Task: estimate the r2SCAN meta-GGA result for the TiMoS (001) surface in No. 129.
Answer: work function φ 4.00 eV